Calculated properties

When Ti₂Si₃As (I4̄m2) is calculated with r²SCAN, the volume per atom is 14.9 Å3/atom.
We ran r²SCAN+U+rVV10 on cobalt(III) oxide (C2/c) and found that its volume per atom is 10.8 Å3/atom.
When yttrium carbodiimide (R3̄c) is calculated with r²SCAN, the volume per atom is 16.3 Å3/atom.
We ran r²SCAN on BeMoN₂ (P6₃mc) and found that its volume per atom is 8.8 Å3/atom.